Ba2HfZrS6 in Fm-3m; r²SCAN with spin–orbit coupling; conduction spin splitting coefficient α: 0.00 eV Å
cubic BaZrO3 in Pm-3m; r²SCAN with spin–orbit coupling; conduction spin splitting coefficient α: 0.00 eV Å